Calculated properties

Formula	Space group	System	Theory	Lattice constant a [Å]	Density [g/cm³]	Mean distance to the nearest neighbour [Å]	Shortest distance from Co to its first shell of neighbours [Å]	Longest distance from Co to its first shell of neighbours [Å]	Change in volume [%]	experiment
B2 CoFe	Pm-3m	at 10 GPa	PBE	2.799	8.696	2.424	2.424	2.424	-4.456	CoFe (wairauite, Pm-3m) at ambient pressure: a = 2.86 Å, density = 8.2 g/cm³